When the Au–S complex (Au_{Si}–S_{Si}) in diamond cubic Si (charge 0, spin 1/2, about Cs symmetry, nucleus: Si with 4 Si at 2.32 to 2.36 Å, 3.83 Å from the atom with the most spin, mean of 2 alike) is calculated with PBEsol on HSE06 geometries, the ∫(ρ↑ − ρ↓) dV over the atom's Voronoi cell is 0.018 electrons.
When a substitutional Bi impurity at the Hf site (Bi_{Hf}) in baddeleyite-type HfO2 (charge 0, spin 1/2, about C1 symmetry, nucleus: Hf with 7 O at 2.03 to 2.24 Å, 3.93 Å from the atom with the most spin) is calculated with r2SCAN on HSE06 geometries (remark: this charge is never the stable one), the ∫(ρ↑ − ρ↓) dV over the atom's Voronoi cell is 0.006 electrons.
We ran PBE0-D3(BJ) on r2SCAN+rVV10 geometries on the reaction Ti-O + NH3 → Ti-NH2 + H-O of one molecule with one Ti-O bond in a-TiSi2O6 (single site chosen for low TS energy, bond length: 1.82 Å, attacked Ti coordination: 6 O, leaving O coordination: 1 Si + 1 Ti, bond angle at that O: 140°) (remark: the same calculation in r2SCAN+rVV10 missed its lab check on reaction energies; a learned potential made the glass; other bonds change too; the search is unsure in glasses with a metal; the attacked bond doesn't fully break) and found that its ΔrE relative to the infinitely separated molecule and glass, negative if exoergic is -0.61 eV.
When the As–F complex (As_{Si}–F_{C}) in 4H-SiC in P63mc, hexagonal (4H polytype, charge +1, spin 1/2, on the hexagonal site of Si and the quasi-cubic site of C, about C1 symmetry, nucleus: C with 3 Si at 1.87 to 1.89 Å and 1 As at 2.00 Å, 4.96 Å from the atom with the most spin) is calculated with DD-PBE0 on HSE06 geometries, the carbon-13 contact hyperfine coupling is 40.6 MHz, the ¹³C anisotropic hyperfine parameter b (A∥ = a + 2b) is 4.47 MHz and the ∫(ρ↑ − ρ↓) dV over the atom's Voronoi cell is 0.051 electrons.
We ran r2SCAN-D4//ωB97X-D3(BJ) on SnCl2F2 + HF → SnClF3 + HCl (gas-phase protonolysis) and found that its ΔHr(T = 298 K) is 30.6 kJ mol⁻¹.
When a Ga atom (bonded to 4 O; 2.61 Å from the defect) at an O vacancy with one H 3.9 Å away (charge +1; as H on metal; the missing O was bonded to 3 Ga; the metals nearest to the vacant site are Ga at 1.8 Å, Ga at 2.1 Å, Ga at 2.4 Å, Ga at 2.9 Å and Ga at 3.2 Å) in amorphous Ga-Zn oxide (Ga:Zn = 5:1) is calculated with LAK on r2SCAN geometries (remark: such values missed their lab check; a learned potential made the glass), the ⁷¹Ga NMR quadrupolar coupling parameter C_Q is 21.7 MHz.
When gaseous AlClBr2 (name: dibromochloroaluminium) is calculated with G0W0@ωB97X-D3(BJ)//ωB97X-D3(BJ) (remark: not checked against measurements), the binding energy of the occupied level numbered 8 from the HOMO, degenerate sets counted once is 15.5 eV, the binding energy of the occupied level numbered 9 from the HOMO, degenerate sets counted once is 24.5 eV and the binding energy of the occupied level numbered 10 from the HOMO, degenerate sets counted once is 25.5 eV.
When the etch step (*N)2(*NH)SiF + HF(g) → (*N)(*NH)SiF2 + *NH (HF breaking the Si-N back bond (to *N)) on amorphous Si3N4 terminated with 4.3 F atoms and 4.3 NH groups per nm² (at the Si atom initially bonded to one F (1.59 Å) and three N (1.69, 1.80, 1.84 Å), 1.80 Å bond cleaved, 1.16 nm² surface cell) is calculated with rev-vdW-DF2//r2SCAN+rVV10 (remark: r2SCAN+rVV10 missed its lab check on barriers; a ligand bridges two atoms, which the equation doesn't show; its edge-sharing tetrahedra may be unusually reactive; one patch of a glass that a learned potential made; one site of one small amorphous model; the surface is metastable, as it has a lower form), the backward activation energy Ea,b is 0.78 eV.
When CdTe (F-43m) with Br on 6.25% of the Te sites (9.0×10²⁰ cm⁻³) (periodic array of neutral dopants, at the undoped r2SCAN+rVV10 lattice, no spin-orbit coupling) is calculated with TASK on r2SCAN geometries (remark: not checked against measurements; the sampled k-points may miss some valleys), the Fermi level referenced to the CBM in the charged, jellium-compensated undoped cell with as many conduction electrons is 1.040 eV.
We ran HSE06 on Cl on O's site next to Zr on Al's site in alpha-Al2O3 in R-3c (in its lowest form at each charge) (remark: the pair may not be bound; the supercell may bias an open shell's anisotropy; not checked against measurements) and found that its Fermi level above EV at which the stable charge state changes between +2 and +1, for a hydrostatic volume change of -1.5% is 5.510 eV, its Fermi level above EV at which the stable charge state changes between +2 and +1, for a hydrostatic volume change of +1.5% is 5.447 eV, its defect level E(+2/+1) − Ev, (001) biaxial strain of -2% is 5.453 eV, its defect level E(+2/+1) − Ev, (001) biaxial strain of +2% is 5.279 eV, its (+2/+1) charge transition level above the VBM at -1% strain under uniaxial stress along [100], most favorable defect orientation is 5.479 eV and its (+2/+1) charge transition level above the VBM at +1% strain under uniaxial stress along [100], most favorable defect orientation is 5.454 eV.
When Hf–O bond cleavage in Hf(OH)3-OHf(OH)3 (a cluster model of HfO2) by H3PO4 in aqueous solution (2 additional explicit waters, etchant concentration 1 mol/L, via initial coordination of the entering group to the metal) is calculated with ωB97M-V/C-PCM//B3LYP-D4 (remark: this method missed its lab check; includes the metal's uptake of water; the metal may hold too few waters; forms with a further bridge, which can be much lower, were left out), the fourth-intermediate Gibbs energy measured from the separated reactants, with the bond whole and a new group other than water on the metal, 25 °C is -184.2 kJ mol⁻¹, the relative Gibbs energy of transition state 5 (Hf–O scission, 25 °C, separated reactants = 0) is -130.0 kJ mol⁻¹ and the ΔG of the product complex vs. separated reactants (25 °C) is -128.1 kJ mol⁻¹.
When the reaction Mo((CH3)3CN)2Cl2* → Mo(CH3C(CH2)(CH3)N)((CH3)3CN)Cl2* + H* on Mo(110) precovered with 14.3 Al per nm² (1.75 nm² cell) is calculated with harmonic transition-state theory on RPBE//rev-vdW-DF2 (remark: may be too fast, as any rise to the separated fragments isn't counted), the log10 of the reactive sticking coefficient at 300 °C is -15.5.